Computed values

We ran B3LYP-D4/C-PCM on the intermediate in the aqueous cleavage of the Ge-Ge bond of GeH(GeH3)2-GeH3 (a cluster model of germanium) by HF2⁻ with NH4⁺ (3 further explicit waters, etchant at 1 mol/L, its parts already together, direct path with no adduct; at this point: with the bond broken and a new group on the center) and found that its Ge-Ge distance (bond to the leaving group) is 3.401 Å, its Ge-F distance (new bond) is 2.000 Å and its angle between the new bond and the bond to the leaving group is 159 degrees.